DFT results

α-cristobalite SiO2(101) surface with 4.9 single silanol groups per nm², band of the C-C stretch of CH bonded to two C and Hf (mixed with the bend of CH bonded to two C and Hf; C-C stretch of CH3 bonded to C; the higher in wavenumber of 2 such; one mode per cell) at the reacting site after the step O-H* + Hf(MeCp)2Me(OMe) → O-Hf(MeCp)Me(OMe)* + MeCpH, 1.6 nm² cell by r2SCAN+rVV10 (remark: such values missed their lab check in r2SCAN+rVV10; the product may have lower forms) → harmonic wavenumber 1522 cm-1, harmonic wavenumber with D in place of H 1477 cm-1